Calculated properties

Compound; Case; Method; Remark; Result
gaseous CoCp(PF3); name: (cyclopentadienyl)(trifluorophosphine)cobalt; B2GP-PLYP-D3(BJ)//ωB97X-D3(BJ); "not checked against measurements; a ground state's spin is unsure"; adiabatic IE 7.75 eV
fluorinated monoclinic HfO2(-111) surface (18.3 F/nm²); "Cl atom (bonded to Zr; one of 3 alike) of intact adsorbed ZrCl4, at a coverage of 0.76/nm²"; r²SCAN+rVV10; "the surface is metastable, as it has a lower form; partly dissociated, with a bond stretched by over 18%"; "chlorine–zirconium bond length 2.32 Å; height z (z = 0 at the top heavy atom of the adsorbate-free surface) 3.1 Å"
diffusion of the B interstitial or interstitialcy along the Σ3 (112)[1-10] symmetric tilt grain boundary in diamond-cubic Si; charge 0; HSE06 hybrid DFT; "not checked against measurements; a filled level lies in the conduction band, so the defect's own charge may not be the cell's"; "migration barrier along the easiest direction, referenced to bulk 0.82 eV; migration barrier in the easiest direction minus the bulk's, plus the segregation energy -0.51 eV"
Si3Ge (P-4m2) with Te on 3.12% of the Ge sites (3.8×10²⁰ cm⁻³); ordered alloy, periodic array of neutral dopants, at the undoped r2SCAN lattice, site symmetry -42m; r2SCAN meta-GGA; not checked against measurements; "mean NN distance d_NN of Te 2.654 Å; distance of Te from the ideal lattice position 0.00 Å; mean bond distance between the atom to be replaced and its first neighbours in the perfect host crystal 2.396 Å"
Mg at the Σ13 (431)[-111] symmetric tilt grain boundary in fcc Cu; 1 solute atom per 0.98 nm²; r2SCAN meta-GGA; not checked against measurements; FS segregation energy with the solute staying at the site exposed by cleavage, substitutional site in bulk Cu as zero (negative = bound) -0.73 eV
Cu replacing W at the coincidence heterointerface of the tetragonal polymorph of WSi2, (110) face, and the N-terminated (111) face of TiN; solute coverage 1 atom per 0.71 nm², 4:9 coincidence cell, 0.2° rotation, TiN strained 1.2% and 0.4%; RPBE; "not checked against measurements; an idealized interface, with no sites tried inside the TiN; the solute relaxes over 1 Å off that site"; impurity segregation energy at the most favourable site with respect to a substitutional lattice site in bulk WSi2 (negative = exothermic) -2.20 eV
polar Pca2_1 Hf0.5Zr0.5O2(001) slab between the O faces of two IrO2(100) electrodes shorted together; 8 cation planes thick, ordered alloy, rutile IrO2 strained to fit the film, abrupt single-domain model, polarization counted from cubic fluorite, with 1 O removed for each outermost cation at its top interface, polarized away from the top interface, at the interface that the polarization points toward; r²SCAN+rVV10; "not checked against measurements; an electrode reconstructed; the film reconstructed here"; "Zr(film)–Ir(electrode) contacts per unit interface area 7.6 per nm²; length of the shortest contact between zirconium in the film and iridium in the electrode 2.91 Å; average Zr(film)–Ir(electrode) contact distance 3.22 Å"
gaseous Al(iPr)2; name: diisopropylaluminium; binary-encounter-Bethe (BEB) theory on G0W0 levels//ωB97X-D3(BJ); not checked against measurements; electron energy at the ionization cross section maximum 66 eV
thermal ALD of Rh on Rh(111) with a Rh(MeCp)(chd) half-cycle then a N2O half-cycle; doses: 10 Pa for 2 s then 100 Pa for 10 s, with 5 s purges, chd: 1,3-cyclohexadiene; a mean-field microkinetic model on optB88-vdW//rev-vdW-DF2 (worse than guessing on published processes); "this model missed its lab check; the model has no sink for the precursor's carbon, so any that stays limits growth; no sign that the precursor is stable"; ALD window upper limit (scan range 50–400 °C) 400 °C
CO adsorbed on bare rutile GeO2(110); coverage 0.93 per nm², intact; r²SCAN+rVV10; -; "net Bader charge of the adsorbate 0.08 e; adsorption-induced vacuum level shift -0.44 eV"
monoclinic gallium oxide; (S_O–Li_Ga) defect complex, charge state +2, Ga site with 6 O neighbours at 1.94–2.07 Å and O site with 4 Ga neighbours at 1.87–2.07 Å; r2SCAN meta-GGA; such values missed their lab check; initial-state chemical shift of the oxygen 1s binding energy for one atom 4.0 Å from the centre of the defect, referenced to the perfect lattice 0.79 eV
hydroxylated α-cristobalite SiO2(101) (single silanols, 4.9 OH/nm²); gain peak (mostly the O-H stretch of weakly hydrogen-bonded OH bonded to Si) in the infrared difference spectrum (after less before, reacting groups only, field normal to the surface, 20 cm-1 line width) of the step O-H* + Si(nPr)(OMe)3 → O-Si(OMe)3* + C3H8, cell area 1.6 nm²; r²SCAN+rVV10; "such values missed their lab check in r2SCAN+rVV10; the product may have lower forms"; band position (harmonic approximation) 3725 1/cm